DFT results

With r2SCAN meta-GGA, we obtain for MgHg2Zn3Te6 in No. 156 an average volume per atom of 31.7 Å³ per atom.

In the lab, unstrained CdSnO3 (ilmenite, R-3) shows a band gap of 3.07 eV. Calculations on ilmenite CdSnO3 in R-3 (+2% uniaxial strain along [11-20], other dimensions held) with r2SCAN meta-GGA yield a theoretical bandgap of 1.65 eV.

With DFT (PBEsol), we obtain for ordered Cs0.25Rb0.25Li0.5Br in No. 44 (+2.4% [100]/[010] shear strain) a theoretical bandgap of 4.17 eV.

With LAK, we obtain for HfSTe in No. 216 an average volume per atom of 29.4 Å³ per atom.

With rev-vdW-DF2, we obtain for Hf2NbSe6 in No. 12 a N(E) within ~0.2 eV of E_F of 0.378 states/eV per atom.

Calculations on C2F6Hg2O6S2 in No. 2 (under 1.5 GPa) with r2SCAN+D3(BJ) yield a longest F bond length in the first coordination shell of 1.332 angstrom and a (V − V_0)/V_0 of -8.096 %.

Calculations on CSe2 (carbon diselenide) in No. 136 with r2SCAN+D3(BJ) (remark: doubtful) yield a harmonic average of the effective mass of holes over crystal directions of 1.122 m₀.

With r2SCAN meta-GGA, we obtain for SrCa2Al4O9 in No. 155 an average volume per atom of 10.6 Å³ per atom.

With r2SCAN meta-GGA, we obtain for CdSnCl6 in No. 148 an isotropic shear modulus μ (Hill approximation) of 15.98 GPa, a Young's modulus (Voigt–Reuss–Hill average) of 40.31 GPa, a single-crystal elastic constant C11 of 44.19 GPa, a single-crystal elastic constant C12 of 13.14 GPa and a single-crystal elastic constant C13 of 21.22 GPa.

Calculations on La6Co2Ni in No. 162 with DFT-LDA yield an average volume per atom of 27.8 Å³ per atom.

Calculations on Sr4Al5Cd in Amm2 with r2SCAN meta-GGA yield a Debye temperature (elastic) of 277.9 K.

With r2SCAN+rVV10, we obtain for TiNiAl4 in P2/c a N(E) within ~0.4 eV of E_F of 0.571 states/eV per atom.

With PET-OMat-S (machine-learned potential), we obtain for ordered In0.875Ga0.125P0.25As0.75 in No. 25 an isotropic shear modulus μ (Hill approximation) of 27.63 GPa, a Young's modulus (Voigt–Reuss–Hill average) of 70.32 GPa, an isotropic Poisson ratio (VRH) of 0.273, a H_V (empirical estimate) of 4.172 GPa, a longitudinal wave speed c_L in a polycrystal of 4.156 km/s and a speed of sound (shear waves, polycrystal) of 2.323 km/s.

As measured, B2S3 (phase not stated) has a formation enthalpy of -240.6 kJ/mol (298 K). Calculations on B2S3 in P3121 with r2SCAN+rVV10 yield an enthalpy of formation of -0.44 eV atom⁻¹.

Calculations on CrNiCo4Al2 in No. 166 with SevenNet-0 (machine-learned potential) yield an isotropic shear modulus μ (Hill approximation) of 56.52 GPa, a Young's modulus (Voigt–Reuss–Hill average) of 153.3 GPa, a single-crystal elastic constant C11 of 289.1 GPa, a single-crystal elastic constant C12 of 146.7 GPa, a single-crystal elastic constant C13 of 96.68 GPa and a single-crystal elastic constant C33 of 340.5 GPa.

With HISS+SOC, we obtain for AlSiGe2C3N in Pm a theoretical bandgap of 3.66 eV.

With r2SCAN meta-GGA, we obtain for NbSn2 in No. 70 (biaxial ε_∥ = +1.6%, (001) plane) a N(E) within ~0.4 eV of E_F of 0.507 states/eV per atom, an E_strain of 6.886 meV atom⁻¹ and a mean in-plane stress σ_∥ (positive = tensile) of 3.085 GPa.

Calculations on K2AuCuSe2 in No. 12 (biaxially strained by +1.5% in the (010) plane, cell otherwise fixed) with HSE06 hybrid DFT yield a theoretical direct band gap of 2.456 eV, an E_strain of 3.027 meV atom⁻¹ and a mean in-plane stress σ_∥ (positive = tensile) of 0.812 GPa.

Calculations on BaTaAs2 in No. 194 with SevenNet-l3i5 (machine-learned potential) (remark: without LO-TO splitting) yield a highest phonon wavenumber at q = 0 (without LO–TO splitting) of 195 cm^-1.

Calculations on ZrMoSi in No. 189 with optPBE-vdW (remark: doubtful: it includes the strain energy of another functional's geometry) yield an E − E(Pnma) of 80.80 meV atom⁻¹.

Calculations on InAl6P7 in No. 160 (uniaxial [11-20] strain of -1%) with HSE06 hybrid DFT yield an average volume per atom of 21.0 Å³ per atom.

With TM, we obtain for MnW5 in No. 65 (spin-unpolarized) (remark: doubtful: it includes the strain energy of another functional's geometry) an energy referenced to the solution from a ferromagnetic initial guess of 67.74 meV per Mn atom.

Calculations on Li2TlCl5 in No. 107 with HSE06 hybrid DFT yield a theoretical direct band gap of 3.388 eV and a 50th-percentile optical transition energy of 10.37 eV.

Calculations on ZrV2C2 in No. 71 with PBEsol+DMFT yield a largest long-lived d-shell local moment in the paramagnetic state of 0.093 μB, a highest instantaneous on-site magnetic moment of the d electrons of 1.748 μB and a quasiparticle mass enhancement 1/Z of 1.158.